## monoclinic ZrO<sub>2</sub>, F<sub>O</sub>–Sc<sub>Zr</sub> center, charge +1, spin 1/2, on the O site with 3 Zr at a mean 2.09 Å, about C1 symmetry, nucleus: Zr with 7 O at 2.04 to 2.26 Å, 2.26 Å from the atom with the most spin
r2SCAN on HSE06 geometries results
⁹¹Zr nuclear quadrupole coupling constant (NQCC): -35.6 MHz
N↑ − N↓ in the atom's Voronoi cell: -0.014 electrons